Computed values

[r2SCAN] CoVS₃ in P2₁/m, no. 11, neutral sulfur-site vacancy (v_S) (4-fold site), 30-atom simulation cell: density of states within about 0.4 eV of the Fermi level = 0.417 states/eV per atom, spin polarisation near the Fermi level = 45.25 %, net spin moment of the cell = 13.72 μB, largest spin moment on one atom = 1.578 μB
[r2SCAN] Hf₄NbCN₄ in R3m, no. 160, neutral hydrogen at an interstitial site (Hᵢ), 30-atom simulation cell: largest shift of a host atom = 0.181 Å
[r2SCAN] Ba2Au4AgGa3 in P-4m2: density of states within about 0.4 eV of the Fermi level = 0.476 states/eV per atom
[BLYP] Nb₂CSb (112̄0) surface in R3̄m, no. 166, t_film = 11.4 Å: calculated band gap = 0.00 eV
[r2SCAN] Ca₃Mg₂In₂ (100) surface in Immm, no. 71, t_film = 9.3 Å: work function = 2.78 eV
[HSE06] Ti5VC3N3 in Pm, P substituting for N (next to 5 Ti and 1 V), 1 in 6: substitution energy = 3.38 eV
[r2SCAN] Ni₂Cu (001) surface in I4₁/amd, no. 141, t_film = 15.7 Å: calculated band gap = 0.00 eV
[HSE06] MoCoNi₂, film with its surfaces parallel to the (001) planes, approximately 8 Å in thickness, {0001}-oriented with respect to the parent hexagonal axes: work function = 5.15 eV
[r2SCAN+D3(BJ)] VTe₄ in Cccm, no. 66, neutral tellurium-site vacancy (v_Te), 30-atom simulation cell (remark: doubtful: the moment doesn't fit the electron count, so bands are partly filled on this k-mesh): net spin moment of the cell = 6.882 μB, largest spin moment on one atom = 1.658 μB
[r2SCAN] ordered Y₃Sc₀.₅In₀.₅N₄ in P2/m, no. 10, nitrogen-site silicon (Si_N) (site 3 of 4), 1 of 16 replaced: lattice constant a = 6.076 Å, lattice constant b = 3.470 Å, lattice constant c = 11.27 Å, mean distance from the doped site to its 6 nearest neighbours = 2.613 Å, change in volume per atom = 4.766 %
[HSE06] Zr4Mn in I4/m, (101) surface, 8.9 Å film: work function = 3.01 eV
[HSE06] Pd₅Ni in R32, no. 155: density of states within about 0.4 eV of the Fermi level = 0.710 states/eV per atom, spin polarisation near the Fermi level = -67.25 %, largest spin moment on one atom = 1.247 μB
[LDA] W5Mo2C7 in P-6m2: formation energy = -0.27 eV per atom
[r2SCAN] Na₃MgHP₂O₈ in P1̄, no. 2: lattice constant a = 5.148 Å, lattice constant b = 5.196 Å, lattice constant c = 6.806 Å
[r2SCAN] Mn2VS4 in C2/m: calculated band gap = 0.00 eV
[PBEsol] GdTl₉Te₆ in I4/m, no. 87, thallium-site cadmium (Cd_Tl) (9-fold site), 1 of 18 replaced (remark: doubtful): net spin moment of the cell = 14 μB, largest spin moment on one atom = 6.922 μB
[PET-OMat-S (machine-learned potential)] Pt₆Ni₅Si in Cmmm, no. 65 (remark: without LO-TO splitting): highest zone-center phonon frequency = 276 cm⁻¹
[PBEsol] Fe₂Co₃Ni₂ in C2/m, no. 12: longitudinal speed of sound in a polycrystal = 6.330 km/s, transverse speed of sound in a polycrystal = 3.354 km/s, elastic Debye temperature = 507.6 K
[HSE12] ordered VPtS₀.₅Se₃.₅ in Pm, no. 6, neutral selenium-site vacancy (v_Se) (site 6 of 7), 24-atom simulation cell: net spin moment of the cell = 2 μB, largest spin moment on one atom = 1.336 μB
[HSE06] Ti3TaMo8 in Immm, (001) surface, 14.3 Å film: calculated band gap = 0.00 eV
[PBEsol] Zr₂PtGe₂ (100) surface in P4/mbm, no. 127, t_film = 9.8 Å: surface energy = 1.82 J/m²
[HSE06] stannite Cu₂ZnGeTe₄, copper-site silver (Ag_Cu), 1 of 8 replaced: calculated gap between filled and empty levels = 0.385 eV
[PBEsol] CoCrFeO₄ in Imma, no. 74 (remark: not the ground state): density of states within about 0.4 eV of the Fermi level = 0.614 states/eV per atom, spin polarisation near the Fermi level = -41.01 %, largest spin moment on one atom = 3.309 μB
[GAM] LaInO (100) surface in P4/nmm, no. 129, t_film = 4.0 Å (remark: doubtful: it includes the strain energy of another functional's geometry): surface energy = 0.66 J/m²